{"compound": "Fe5 Ni4 (301)", "space_group": "#139", "method": "RPBE", "RPBE-calculated oxygen adsorption energy ΔE_O* [eV]": -0.55}